DFT results

Task: estimate the optB88-vdW//rev-vdW-DF2 result for the reaction MoO2(C2H5)F* + H* → MoO2F* + C2H6* on Mo(110) (remark: this method puts whole depositions too far uphill).
Answer: reaction energy relative to isolated adsorbed species, without coadsorbate interactions 0.18 eV

Task: estimate the ωB97M-V//ωB97X-D3(BJ) result for gaseous WCl5(NCMe) (name: (acetonitrile)pentachlorotungsten).
Answer: positive-ion energy change on relaxing from the neutral's geometry -0.21 eV and energy of the relaxed anion relative to the anion at the neutral geometry -0.37 eV

Q: What does r2SCAN + SOC + Boltzmann transport with a constant mean free path give for Pt3O4 (Pm-3n) (r2SCAN structure) (remark: the same calculation in r2SCAN missed its lab check)?
A: The 295 K Hall concentration (unsigned, from the mean Hall coefficient) is 6.16 ×10²² cm⁻³ and the μH/λ at 295 K (mean free path λ in nm) is 0.566 cm² V⁻¹ s⁻¹.

Task: estimate the ωB97X-D3(BJ) result for gaseous SrMe⁻ (singlet, anion of: methylstrontium).
Answer: vibrational zero-point energy 0.856 eV, lowest vibrational frequency in the harmonic approximation 261 1/cm and harmonic wavenumber of the highest-frequency mode 3005 1/cm

Q: What does r2SCAN on HSE06 geometries give for a vacancy of Hf in monoclinic HfO2 (P21/c) (charge -3, spin 1/2, about C1 symmetry, nucleus: Hf with 7 O at 1.91 to 2.30 Å, 2.09 Å from the atom with the most spin) (remark: this charge is never the stable one; the isotropic part lacks core polarization)?
A: The ¹⁷⁷Hf isotropic hyperfine parameter a_iso is -18.8 MHz and the dipolar ¹⁷⁷Hf hyperfine coupling constant T (A∥ = a_iso + 2T) is 1.19 MHz.

Q: What does DFT-r2SCAN give for Ag substituting for Zr in amorphous Cu50Zr50 (averaged over the different sites) (remark: this method missed its lab check; a learned potential made the glass; only 1 site gave a value; sites were chosen for an easy hop of the host's atom)?
A: The activation energy of the vacancy hop relative to that of Zr itself (difference in barriers minus vacancy binding) is 0.39 eV.

Q: What does ωB97X-D3(BJ) give for an intermediate of the gas-phase silylation RuCp2 + SiH4 → Ru(SiH3)Cp + CpH (singlet, whose only reacting bonds are the old Ru-C and the new Ru-Si)?
A: The H–C distance (bond formed in the reaction) is 2.46 Å and the Mayer bond order of the new H–C bond made by the reaction is 0.00.

Q: What does HSE06+rVV10 on r2SCAN+rVV10 geometries give for one Sn atom on suspended single-layer 1H-MoS2 containing one Mo vacancy (remark: not checked against measurements; a trap on the path costs more to leave; leaving the opening costs more)?
A: The energy barrier for passing through the monolayer from the landing site is 0.51 eV.

Task: estimate the r2SCAN+rVV10 result for a surface Ni atom (bonded to 5 Si, and to Ga of the adsorbate; 0.1 Å below the adsorbate-free surface's top heavy atom) beside reacted GaEt3 (split into C2H5Ga (on Ni) and 2 × C2H5 (on Si)) on bare (010) surface of NiSi (space group Pnma, b < a and b < c) (0.89 nm⁻² coverage) (remark: the thin slab distorts; the surface is metastable, as it has a lower form; other products may be lower).
Answer: distance from Ni to its nearest bonded Si neighbour 2.29 Å, distance from Ni to its farthest bonded Si neighbor 2.66 Å and bond length between surface Ni and adsorbate Ga 2.35 Å

Task: estimate the DFT-r2SCAN result for Ru_Al at the unstable stacking fault along the 1/6[11-2] slip path on (111) in Al (Fm-3m, no. 225).
Answer: dNN(Ru), site closest to fault plane 2.651 Å, shortest bond length of Ru in the bulk-like region away from the fault 2.739 Å and relaxation volume at a bulk-like site far from the fault plane -7.4 Å^3

Task: estimate the ωB97M-V//ωB97X-D3(BJ) result for gaseous CH3NC(CH3)NCH2 (remark: not checked against measurements).
Answer: adiabatic electron affinity EA_ad 0.12 eV

Q: What does ωB97M-V//ωB97X-D3(BJ) give for the gas-phase dissociation GaCl2(OSiMe3)⁻ → GaCl(OSiMe3)⁻ + Cl (remark: not checked against measurements)?
A: The D(0 K) is 2.94 eV.

Q: What does DFT-HSE06 give for a defect pair of a H interstitial defect and a Si-site vacancy (H_i–V_Si) in 3C-SiC (F-43m, no. 216) (3C polytype, charge 0, spin 3/2, about C3v symmetry, nucleus: C with 4 Si at 1.88 to 1.90 Å, 2.91 Å from the atom with the most spin, mean of 3 alike) (remark: a state with opposed spins is lower; not HSE06's ground state)?
A: The ¹³C Fermi contact term a is 6.12 MHz, the ¹³C anisotropic hyperfine parameter b (A∥ = a + 2b) is 1.64 MHz, the N↑ − N↓ in the atom's Voronoi cell is 0.043 electrons, the s contribution to the site's PAW-sphere spin magnetisation is 0.003 electrons and the local p-channel spin population (PAW-sphere projection) is 0.024 electrons.

Task: estimate the ωB97X-D3(BJ) result for gaseous Se(NHMe)2⁺ (doublet, cation of: bis(methylamido)selenium).
Answer: net Hirshfeld charge on the Se atom 0.49 e, least positive Hirshfeld charge on one methylamido ligand 0.15 e, most positive Hirshfeld charge on one methylamido ligand 0.35 e, Hirshfeld Nα − Nβ for the Se atom 0.48, lowest Hirshfeld spin population on one methylamido ligand 0.04 and highest Hirshfeld spin population on one methylamido ligand 0.49

Q: What does PBEsol on HSE06 geometries give for a defect pair of a Cu interstitial defect and a N atom occupying an O lattice site (Cu_i–N_O) in quartz (SiO2) (P3221, no. 154) (charge +1, spin 1/2, about C1 symmetry, nucleus: Cu with 1 N at 1.82 Å and 3 O at 1.93 to 2.31 Å, part of the defect and with the most spin) (remark: transition-metal guests' couplings missed their lab check; much of the isotropic part may be the PAW potential's error; the orbital term is left out, and may be large)?
A: The copper-63 isotropic hyperfine parameter is 583 MHz.

Task: estimate the harmonic transition-state theory on r2SCAN+rVV10//rev-vdW-DF2 result for the reaction Sc(MeCp)* → Sc(cyclo[C(CH2)CHCHCHCH])* + H* on Al/Sc-terminated Al3Sc(111) (remark: the same calculation in rev-vdW-DF2 missed its lab check on barriers; the barrier may be too low, as DFT didn't follow the whole path).
Answer: log10 of the forward rate constant in s⁻¹ at 200 °C 2.7, log10 of the forward rate constant in s⁻¹ at 300 °C 4.4, log10 of the forward rate constant in s⁻¹ at 400 °C 5.7 and log10 of the reverse rate constant in s⁻¹ at 300 °C, per site at unit coverages 6.0

Task: estimate the ωB97M-V//ωB97X-D3(BJ) result for the F-loss channel giving CF3CFCHCH2⁻ in DEA to gaseous C2F5CH=CH2 (parent molecule: 3,3,4,4,4-pentafluoro-1-butene) (remark: not checked against measurements).
Answer: thermochemical threshold at 0 K 2.92 eV

Task: estimate the transition-state theory on r2SCAN+rVV10 (no better than guessing on published processes) result for the initial uptake of bis(ethylcyclopentadienyl)ruthenium after the inhibitor trimethoxy(propyl)silane (100 Pa; a full layer wherever it stays) on amorphous WO3 with 4.1 OH per nm² (a model of tungsten's native oxide) versus methylated amorphous SiO2 (a model of SiOCH), with 2.8 Si-CH3 and 1.4 OH per nm² (P_prec = 10 Pa) (remark: this method missed its lab check on sticking probabilities; first steps on ideal surfaces, not a film's selectivity; one patch of a glass that a learned potential made; the limits are for a further step that takes 1 s or no time; the slab may have a lower form; this approach missed its lab check on selectivity; uptake on SiOCH may be too high; uptake on oxidised W is rough).
Answer: lower bound on log₁₀(r_W,ox/r_SiOCH) for oxidized W at 150 °C -17.3 and upper limit of log10 of the uptake rate on oxidized W over that on SiOCH at 150 °C -13.4

Task: estimate the CCSD(T)//PBE0-D3(BJ) result for the gas-phase reaction SnCl3(NC4H8) → SnCl3 + NC4H8 (NC4H8: pyrrolidino) (remark: not checked against measurements).
Answer: BDE at 298 K 252.9 kJ mol⁻¹

Q: What does r2SCAN+rVV10 give for a polar o-phase (Pca21) ZrO2 (001) film with 8 layers of metal ions and vacuum on both sides (polar along c, each face carrying 2 H2O per 27 Å² cell, with 1 H⁺ fewer on the positive face and 1 more on the negative face) (remark: not checked against measurements)?
A: The average bond length in cation layer 1 from the positive polar surface is 2.147 Å, the average bond length in cation layer 2 from the positive polar surface is 2.150 Å, the average bond length in cation layer 3 from the positive polar surface is 2.149 Å, the average bond length in cation layer 4 from the positive polar surface is 2.149 Å, the average bond length in cation layer 5 from the positive polar surface is 2.148 Å and the average bond length in cation layer 6 from the positive polar surface is 2.147 Å.

Q: What does RPBE ΔSCF on r2SCAN+rVV10 geometries give for an O atom (bonded to H and C, and to Ti of the surface) of intact adsorbed hexafluoroacetylacetone (enol) on clean (001) face of TiSi2 in the C54 structure (0.64 nm⁻² coverage) (remark: its lab check passed, but had no case like this; the thin slab distorts; the surface is metastable, as it has a lower form)?
A: The O 1s XPS peak position on a Fermi-referenced binding-energy scale calibrated with one measured line is 534.07 eV.

Q: What does rev-vdW-DF2 give for SiI2CH2CHCH2* on Si-terminated IrSi(011) (setting with b < a < c) (remark: this method missed its lab check; some starts fell apart, so it may be short-lived)?
A: The formation energy relative to CH4(g), SiH4(g), HI(g) and H2(g) is -1.19 eV.

Q: What does DFT-r2SCAN give for Si substituting for Al at the metastable form of the coincidence interface of IrAl(110) with O-terminated α-quartz SiO2(0001) (solute replacing Al, d = 3.6 Å from the interface plane, solute density 1/1.27 nm⁻², coincidence cell 10:6, twist 0°, ε(SiO2) = 1.4%, -0.6%) (remark: not checked against measurements; an idealized interface, with no sites tried inside the SiO2; the partner has distorted; the clean interface may be only metastable; the host has moments that may be an artifact)?
A: The solute binding energy relative to a substitutional site in bulk IrAl, negative if bound is -1.10 eV.

Task: estimate the r2SCAN+rVV10 result for the reaction Hf(NMe2)4 → C8H23HfN4* + H* (by C-H scission; Hf(NMe2)4 = tetrakis(dimethylamido)hafnium) at a full inhibitor layer of bis(dimethylamino)dimethylsilane (bound by SiMe2(NMe2)2 → SiC4H12N* + C2H6N*; 1.3 per nm²), less one molecule per cell, on clean W(110) surface (1.48 nm² supercell).
Answer: reacting C···H separation at the transition state 1.48 Å, reacting H···W separation at the transition state 1.82 Å and reacting C···W separation at the transition state 2.37 Å